[r²SCAN-D4//ωB97X-D3(BJ)] gaseous ZnMe(CH2Ph), name: (benzyl)(methyl)zinc (remark: this method's mean absolute error is over its lab check's limit): vertical ionization potential = 7.68 eV
[LDA] monolayer of SnTe isostructural with SnS, armchair strain: -2%, zigzag axis: fixed, ions relaxed, initial structure: polar (remark: not checked against measurements; it has no polar well): absolute VBM position (referenced to the vacuum above) = -3.884 eV, E_CBM − E_vac (top side) = -3.609 eV
[harmonic transition-state theory on r²SCAN+rVV10//rev-vdW-DF2] reaction Ta((CH3)3CN)(N(CH3)2)2(NH2)* → Ta((CH3)3CN)(N(CH3)2)2(NH)* + H* on N-terminated ε-TaN(10-11) (remark: the same calculation in rev-vdW-DF2 missed its lab check on barriers): decadic logarithm of the forward rate coefficient in s⁻¹ at 200 °C = 7.1, decadic logarithm of the forward rate coefficient in s⁻¹ at 300 °C = 8.5, decadic logarithm of the forward rate coefficient in s⁻¹ at 400 °C = 9.5, log₁₀(k_−1/s⁻¹), reverse step, per site with θ = 1 for each reacting adsorbate, T = 300 °C = -3.9
[ωB97M-V/C-PCM//B3LYP-D4] the aqueous cleavage of the Si-O bond of Si(OSiH3)3-OH (a cluster model of SiO2) by NH3, 3 further explicit waters, etchant at 1 mol/L, associative path (remark: this method missed its lab check): relative Gibbs energy of the pre-reactive complex (25 °C, separated reactants as zero) = 20.2 kJ/mol, activation free energy from the separated reactants to the first transition state (Si–N bond formation) at 25 °C = 55.6 kJ/mol, ΔG of the first intermediate (adduct) vs. separated reactants at 25 °C = 51.9 kJ/mol, G_rel(TS2) at 25 °C (Si–O bond making, isolated reactants = 0) = 86.5 kJ/mol, free energy of intermediate 2 (an adduct) with respect to the isolated reactants at 25 °C = 79.3 kJ/mol, Gibbs free energy of TS3 (3 H transfers) relative to the separated reactants at 25 °C = 110.0 kJ/mol
[CCSD(T)//ωB97X-D3(BJ)] the gas-phase dissociative ionization e⁻ + GaHCl2 → GaHCl⁺ + Cl + 2 e⁻ (remark: not checked against measurements): 0 K thermochemical threshold energy = 11.88 eV
[optB88-vdW//r²SCAN+rVV10] clean (0001) facet of Ru, reaction [C2H3O2]* + AlMe2(OiPr) → Me* + [C2H3O2]AlMe(OiPr)* (AlMe2(OiPr) = isopropoxodimethylaluminium) at a full inhibitor layer of acetic acid (bound by AcOH → C2H3O2* + ½ H2; 7.6 per nm²), simulation cell cross-section 1.57 nm² (remark: not checked against measurements): ETS − E(separated reactants) = 0.80 eV, activation energy Ea referenced to the adsorbed state = 1.84 eV, reaction energy from the separated reactants to the adsorbed products = -0.68 eV
[HSE06 on r²SCAN geometries] a-InGaZnO4 cooled at a rate of 270 × 10¹² K/s, O atom (bonded to 3 In and 1 Ga; 2.62 Å from the defect) at an O vacancy holding one H (charge +1; as H on metal; the missing O was bonded to 2 In and 2 Zn; nearest metals In at 1.9 Å, In at 2.4 Å, Zn at 2.8 Å, Zn at 2.8 Å and Zn at 3.0 Å) (remark: such values missed their lab check; a learned potential made the glass; the sign means little, as η is near 1): nuclear quadrupole coupling constant C_Q of ¹⁷O = -2.58 MHz
[HSE06] La3Ni4Si4 (lanthanum nickel silicide) (Immm, #71), relaxed using the r2SCAN functional, a the shortest axis and c the longest: ballistic conductance per unit area across the (111) plane = 0.502 ×10¹⁵ S/m²
[r²SCAN+rVV10] chlorine-terminated Si(110) surface, reaction Si2H6(g) + Cl* → SiH3* + SiH3Cl(g) (exchange with a surface group; the two bonds swap partners) at a surface Si atom, periodic surface cell, 1.25 nm² (remark: includes the strain of a crowded layer): interatomic distance of the newly created Si-Si bond in the reaction product = 2.40 Å
[r2SCAN] alpha-Al2O3 (R-3c), Si on Al's site next to Si on Al's site, charge -2, atom: O with 1 Si at 1.64 Å and 2 Al at 1.84 to 1.85 Å, 1.6 Å from the defect (remark: leaves out electrons in basins with no nucleus): net Bader charge on O in the ground state = -1.66 e, Δq_Bader(O) relative to the pristine bulk = 0.01 e
[HSE06 on r²SCAN geometries] amorphous In-Zn mixed oxide with a molar In-to-Zn ratio of 1:1, Zn atom (bonded to 4 O; 3.85 Å from the defect) at interstitial H (charge +1; as a hydroxyl; nearest metals In at 2.5 Å, In at 2.7 Å, In at 2.7 Å, Zn at 2.8 Å and Zn at 2.9 Å) (remark: such values missed their lab check; a learned potential made the glass; includes a lasting rearrangement of the glass): QCC C_Q for Zn-67 = 11.8 MHz
[RPBE//rev-vdW-DF2] adlayer of NiCp on Ni-terminated δ-Ni2Si(100) (axes b < a < c), cell cross-section 1.57 nm^2 (remark: not checked against measurements): integral formation energy per adsorbate at 0.6 nm⁻², Ni(s)/CH4(g)/H2(g) references = 5.73 eV, integral formation energy per adsorbate at 1.3 nm⁻², Ni(s)/CH4(g)/H2(g) references = 5.75 eV, integral formation energy per adsorbate at 2.5 nm⁻², Ni(s)/CH4(g)/H2(g) references = 6.10 eV, integral formation energy per adsorbate at 3.2 nm⁻², Ni(s)/CH4(g)/H2(g) references = 6.38 eV, integral formation energy per adsorbate at 3.8 nm⁻², Ni(s)/CH4(g)/H2(g) references = 6.70 eV, integral formation energy per adsorbate at 4.5 nm⁻², Ni(s)/CH4(g)/H2(g) references = 7.07 eV
[r2SCAN] amorphous In-Zn mixed oxide with a molar In-to-Zn ratio of 1:5, Zn atom (bonded to 5 O at 2.00 to 2.29 Å), pristine, quenched model 2 (remark: such values missed their lab check; a learned potential made the glass): QCC C_Q for Zn-67 = 14.5 MHz, quadrupolar asymmetry parameter ηQ = 0.81
[scalar-relativistic LDA] nickel–zirconium neutral-atom pair in isolation, lowest potential curve found, separated-atom asymptote set to zero (remark: not checked against measurements): interatomic potential energy U(r) at r = 0.25 Å = 11304.5 eV, interatomic potential energy U(r) at r = 0.3 Å = 7310.0 eV, interatomic potential energy U(r) at r = 0.35 Å = 4874.1 eV, interatomic potential energy U(r) at r = 0.4 Å = 3395.6 eV, interatomic potential energy U(r) at r = 0.45 Å = 2420.3 eV, interatomic potential energy U(r) at r = 0.5 Å = 1763.0 eV
[PBEsol on HSE06 geometries] amorphous HfO2 film on amorphous InGaZn4O7, model's only O atom bonded to two Ga, one In and one Zn in the amorphous InGaZn4O7 in a stack (remark: atoms' shifts narrowly missed their lab check; one small model of the interface): initial-state O 1s binding energy minus the mean value inside amorphous InGaZn4O7 = -0.11 eV
[LDA + Kubo-Greenwood on PBEsol geometries] intermetallic Mo3Al (Pm-3n, #223), molybdenum atoms randomly occupying aluminum lattice sites, 12% of Al sites, equivalent to 3.1 per 100 total lattice sites, no thermal vibrations, isotropic average (remark: not checked against measurements): residual electrical resistivity = 87.3 micro-ohm cm, residual resistivity per unit defect concentration = 28 μΩ cm per % of sites